## a-SiO2 model G O hop at site 62 (path O-Si⁴⁺-O, Si-O-Si 130°/134°, applied strain +5.0%)
PET-MAD (a learned potential, repeats: 2x2x1) results
reaction energy of the hop: -0.490 eV
energy barrier for the hop: 1.61 eV